Within GGA-PBEsol, orthorhombic LaMnSi2 (Cmcm) (partner: Al(001), face: (0 1 0)) is found to have a PBEsol-calculated adhesion work with the aluminum (001) surface of 2.41 J m-2 and a ratio of work of adhesion to work of cohesion for the interface with Al(001) (DFT-PBEsol) of 1.11. Within GGA-PBEsol, hexagonal Co3Ni (P6_3/mmc) (partner: Al(001), face: (1 0 0)) is found to have a PBEsol-calculated adhesion work with the aluminum (001) surface of 3.64 J m-2, a ratio of work of adhesion to work of cohesion for the interface with Al(001) (DFT-PBEsol) of 1.68 and a γ_int with Al(001) (PBEsol) of 0.11 J m-2.